Computed values

formula; space group; case; functional; remark; result
Ba2N3V; Cmce; N vacancy, site (0, 0.1, 0.37), multiplicity 8, Wyckoff letter f; r2SCAN with HSE06 band edges; further charges may be stable; "(2+/+) CTL above the VBM 0.95 eV; (2+/+) CTL below the CBM 1.45 eV; (+/0) CTL above the VBM 2.38 eV; (+/0) CTL below the CBM 0.02 eV"
NaPO3NH3 (monosodium phosphoramidate); P63; C on the O site; r2SCAN with HSE06 band edges; -; "(+/0) CTL above the VBM 2.36 eV; (+/0) CTL below the CBM 4.71 eV; (0/−) CTL above the VBM 5.25 eV; (0/−) CTL below the CBM 1.82 eV; (−/2−) CTL above the VBM 5.61 eV; (−/2−) CTL below the CBM 1.45 eV"
hexagonal boron nitride; -; C on the N site paired with the B vacancy; HSE06 hybrid DFT; "C_N–v_B(+1) can rearrange into a lower defect; C_N–v_B can rearrange into a lower defect"; "(+/−) CTL above the VBM 2.74 eV; (+/−) CTL below the CBM 2.82 eV"
AgAlO2; Pna21; Al vacancy; HSE06 hybrid DFT; -; "(2−/3−) CTL above the VBM 2.32 eV; (2−/3−) CTL below the CBM 0.07 eV"
AlAsSZn; R3m; S-on-As antisite defect; r2SCAN with HSE06 band edges; -; "(+/0) CTL above the VBM 2.24 eV; (+/0) CTL below the CBM 0.03 eV"
CsH5N2; Pnma; K on the Cs site; r2SCAN with HSE06 band edges; -; "(+/0) CTL above the VBM 0.89 eV; (+/0) CTL below the CBM 3.04 eV"
CuBSeS; Cc; Mn on Cu's site; HSE06 hybrid DFT; further charges may be stable; "(+/0) CTL above the VBM 1.93 eV; (+/0) CTL below the CBM 0.44 eV"
Cs3H5Zn; I4/mcm; Ba on the Cs site, Wyckoff site 8h, x = 0.18, y = 0.68, z = 0; r2SCAN with HSE06 band edges; further charges may be stable; "(+/0) CTL above the VBM 2.91 eV; (+/0) CTL below the CBM 0.80 eV"
diamond cubic Si; Fd-3m; As on Si's site next to Se on Si's site; r2SCAN meta-GGA; -; (+/0) CTL above the VBM 0.65 eV
AgCu2PS4; I-42m; S vacancy; HSE06 hybrid DFT; -; "(0/2−) CTL above the VBM 2.02 eV; (0/2−) CTL below the CBM 0.51 eV"
Ti3Sn7O20; Cmmm; Sb on Sn's site, site 4l at 0 0.5 0.1; DD-RSH-CAM; -; "(+/0) CTL above the VBM 3.63 eV; (+/0) CTL below the CBM 1.46 eV"
KTP-type KO5PSn; -; O vacancy, at (0.24, 0.54, 0.68), Wyckoff 4a; r2SCAN with HSE06 band edges; -; "(2+/0) CTL above the VBM 2.30 eV; (2+/0) CTL below the CBM 2.88 eV; (0/−) CTL above the VBM 4.59 eV; (0/−) CTL below the CBM 0.60 eV; (−/2−) CTL above the VBM 4.76 eV; (−/2−) CTL below the CBM 0.42 eV"